Computed values

Formula, Space group, System, Theory, Remark, Result
monoclinic SnK4GeSe2Te2, "Pm, No. 6", -, DFT (PBEsol), -, computed band gap 0.9 eV
tetragonal Sn2Pb2In4Rb3K, "I4mm, No. 107", -, DFT (PBEsol), doubtful, density of states within about 0.4 eV of the Fermi level 0.268 states/eV per atom
ZrMo2O8, C2/c, "-2.25% uniaxial strain along [001], other dimensions held", DFT (PBEsol), -, lowest optical phonon at the zone centre (negative if imaginary) 61.11 cm⁻¹; mean electronic relative permittivity 5.013; long-wavelength refractive index (mean over directions) 2.239
rhombohedral AuCs2H, "R-3m, No. 166", -, r2SCAN meta-GGA, -, mean electron mass 0.40 m_e